Computed values

SrPd2Ge (space group R-3m), (10-17) surface
functional: r2SCAN
surface energy: 0.93 J/m2

TlErSe2 (space group R-3m)
functional: a model fitted to full electron-phonon transport (PBEsol, on bands fitted to HSE06's)
best power factor with electrons, as a mean over directions, by a model fitted to full matrix elements: 10 μW/(cm K²)